DFT results

We ran HSE06 on V_Si near the interface of SiO2 on a strain-relaxed Si0.5Ge0.5(001) substrate (0.8 Å into the Si0.5Ge0.5 from interface 2, at a site bonded to 1 Ge + 2 O + 1 Si) (remark: one site in one model; the defect moves or rebonds away from this site; this method missed its lab check) and found that its transition level above valence band of amorphous SiO2 (-1/-2) is 4.89 eV and its transition level below conduction band of amorphous SiO2 (-1/-2) is 2.58 eV.
We ran HISS on technetium replacing titanium in antiferrodistortive strontium titanate (M_tot = 1 μ_B at q = +2, M_tot = 2 μ_B at q = +1) (remark: depends on the cell's size; may include a distortion of the host itself; such values missed their lab check) and found that its vertical emission energy if radiative (electron capture at charge +2) is 1.45 eV, its vertical photoionization energy (electron release from charge +1) is 3.51 eV, its vertical emission energy if radiative (hole capture at charge +1) is 0.55 eV and its vertical photoionization energy (hole release from charge +2) is 2.61 eV.